First-principles data

## Sr₂ZrIrO₆ [P4/mmm]
SCAN results
spin polarisation near the Fermi level: -60.60 %

## Pb₂TiSnO₆ [P4mm], +1% uniaxial strain along [110]
DFT-LDA results
remark: doubtful: it relaxed to a cell whose proportions differ from the given one's by over 8%
volume: 12.7 Å³ per atom

## Mg₂SnSiN₄ [I4̄], +1% biaxial strain in the (001) plane
PBE+D3 results
theoretical smallest direct gap: 2.599 eV

## TiNi₂Al [Fm3̄m]
GGA-PBEsol results
volume: 12.4 Å³ per atom